Simulation summary

Compound	System	Method	Remark	Result
FE Hf<sub>0.5</sub>Zr<sub>0.5</sub>O<sub>2</sub>(111) (Pca2_1) between (111)-oriented iridium plates with no voltage across them	6 cation planes thick, ordered alloy, fcc Ir strained to fit the film, abrupt single-domain model, polarization counted from cubic fluorite, with 1/2 O removed for each outermost cation at its top interface, polarized toward the top interface	TASK on r²SCAN+rVV10 geometries	not checked against measurements	out-of-plane electric field in the film (negative when opposite to the polarization) -1.0 MV/cm
non-crystalline Ga-Zn oxide of metal composition Ga:Zn = 1:2	O atom (bonded to 1 Ga and 3 Zn; 2.74 Å from the defect) at an O vacancy holding one H (charge -1; as H on metal; the missing O was bonded to 1 Ga and 3 Zn; nearest metals Ga at 1.8 Å, Zn at 2.1 Å, Zn at 2.2 Å, Zn at 2.8 Å and Zn at 3.2 Å)	r²SCAN	not checked against measurements; a learned potential made the glass; metals trap two of the electrons, and in HSE06 such forms are almost never as stable as charge +1; without the cell's charged background, about 0.2 eV higher per unit of positive charge; with the core hole its sign may differ	initial-state O 1s core-level binding energy shift relative to the O average in the defect-free film 0.24 eV; defect-induced initial-state shift in the O 1s binding energy of the same atom -0.19 eV
gaseous Ni(NH2NH)(dmap)	dmap: 1-dimethylamino-2-propoxide	ωB97M-V//ωB97X-V	-	spin multiplicity M of the ground electronic state 1
TiN(111) surface with every next-layer N site occupied by NH	reaction N-H* + GaMe3 → N-GaMe2* + CH4 (first ligand exchange), 0.93 nm² simulation cell	r²SCAN+rVV10	not checked against measurements	reactant adsorption energy (negative if bound) -0.61 eV; reaction energy ΔE, separated reactants → separated products -1.17 eV; ΔE<sub>rxn</sub> from the separated reactants to the adsorbed products, prior to desorption -1.37 eV; desorption energy of the gas-phase product 0.19 eV
hydroxylated monoclinic HfO<sub>2</sub>(-111) surface (2.3 terminal OH/nm², 2.3 bridging OH/nm²)	surface Hf atom (bonded to 6 O, and to O of the adsorbate; 1.6 Å below the adsorbate-free surface's top heavy atom) beside the adsorbed product of the step O-H* + Ir(acac)3 → O-Ir(acac)2* + Hacac, at a coverage of 0.76/nm²	HSE06 ΔSCF on r²SCAN+rVV10 geometries	its lab check passed, but had no case like this; the product may have lower forms; less sure for a transition metal in a compound	E<sub>B</sub>(Hf 4f7/2) − E<sub>B</sub>(substrate Hf 4f7/2) 0.18 eV
a shorted capacitor of polar (Pca21) Hf0.5Zr0.5O2 (001) between W(110) electrodes	8 cation planes thick, ordered alloy, bcc W strained to fit the film, abrupt single-domain model, polarization counted from cubic fluorite, with Sr in place of all the outermost cations and 1 O removed for each outermost cation at its top interface, polarized toward the top interface	r²SCAN+rVV10	not checked against measurements; the film became distorted at an interface	zero-field P<sub>z</sub> of the mid-film structure (cubic fluorite reference) 65.6 μC/cm²; D at the film center 67.3 μC/cm²; through-thickness strain in the middle of the film relative to bulk strained to the same in-plane lattice -1.1 %; mean bulk cation–anion polar displacement along the out-of-plane direction 0.29 Å
an O vacancy near the interface of amorphous Al2O3 on monolayer WSe2	3.2 Å into the amorphous Al2O3 from interface 1, total charge +1, reaction: H in the O vacancy → the vacancy + H on a nearby anion	r²SCAN+rVV10	one path at one site in one model; an end point may not be fully relaxed; may include a change elsewhere in the stack; a higher saddle may be missing; not checked against measurements	activation energy of the forward reaction 2.96 eV; E<sub>TS</sub> − E<sub>FS</sub> 0.61 eV
thermal ALD of NiSi on Ni/Si-terminated NiSi(010) (axes b < a < c) from Ni(acac)2, then Si2H6	doses: 10 Pa for 2 s then 100 Pa for 10 s, with 5 s purges, acac: acetylacetonate	a mean-field microkinetic model on rev-vdW-DF2 (worse than guessing on published processes)	this model missed its lab check; the precursor already loosens a ligand as it lands; the model has no sink for the precursor's carbon, so any that stays limits growth; saturation is unsure, as dense layers rebuild the surface; no growth of NiSi, with solid C favoured; that may be false, as this functional puts deposition too far uphill	net Ni gain per ALD cycle at a substrate temperature of 200 °C 0.00 atoms/nm²; net Si gain per ALD cycle at a substrate temperature of 200 °C 0.00 atoms/nm²; net Ni gain per ALD cycle at a substrate temperature of 300 °C 0.00 atoms/nm²; net Si gain per ALD cycle at a substrate temperature of 300 °C 0.00 atoms/nm²
initially bare amorphous InGaZnO4, then modified (added HF: 7.7 per nm²)	recoil ejection of InF from the surface, kick along the outward normal to the group InF as a whole, which has 3 In-O and 2 In-F bonds to the surface and whose In lies 1.80 Å below the highest atom, 1.16 nm² cell at 0 K, one trajectory after a recoil of 8.361 eV, the departing fragment being the kicked atoms with any ligands that hung on them, less any that have broken away	r²SCAN molecular dynamics	may be off, as the trajectory didn't conserve energy well; a learned potential made the glass	departing fragment's kinetic energy normal to the surface at 238.3 fs 0.55 eV; departing fragment's kinetic energy normal to the surface at 301.3 fs 0.29 eV; departing fragment's kinetic energy normal to the surface at 395.8 fs 0.42 eV
gaseous MeOCH2CH2OMe	name: 1,2-dimethoxyethane	G0W0@ωB97X-D3(BJ)//ωB97X-D3(BJ)	-	binding energy of the occupied level numbered 1 from the HOMO, degenerate sets counted once 10.2 eV; binding energy of the occupied level numbered 2 from the HOMO, degenerate sets counted once 10.4 eV; binding energy of the occupied level numbered 3 from the HOMO, degenerate sets counted once 11.9 eV; binding energy of the occupied level numbered 4 from the HOMO, degenerate sets counted once 12.2 eV; binding energy of the occupied level numbered 5 from the HOMO, degenerate sets counted once 13.0 eV; binding energy of the occupied level numbered 6 from the HOMO, degenerate sets counted once 13.2 eV
elementary reaction Ta(NH)Br<sub>3</sub>* + H* → Ta(NH)Br<sub>2</sub>* + HBr* on ε-TaN(10-11) with N termination	-	harmonic transition-state theory on rev-vdW-DF2	this method missed its lab check on barriers; the path's real top is probably higher; only an estimate, as no saddle converged	log10 of the forward rate constant in s⁻¹ at 200 °C, per site at unit coverages -6.0; log10 of the forward rate constant in s⁻¹ at 300 °C, per site at unit coverages -2.5; log10 of the forward rate constant in s⁻¹ at 400 °C, per site at unit coverages 0.0; log10 of the reverse rate constant in s⁻¹ at 300 °C, per site at unit coverages 11.1
non-crystalline In-Zn oxide of metal composition In:Zn = 1:5	O atom (bonded to 4 Zn; 3.90 Å from the defect) at an O vacancy (charge 0; the missing O was bonded to 1 In and 3 Zn; nearest metals Zn at 1.6 Å, Zn at 2.1 Å, Zn at 2.3 Å, In at 2.6 Å and Zn at 3.3 Å)	r²SCAN	not checked against measurements; a learned potential made the glass; with the core hole its sign may differ	initial-state O 1s core-level binding energy shift relative to the O average in the defect-free film 0.46 eV; defect-induced initial-state shift in the O 1s binding energy of the same atom 0.10 eV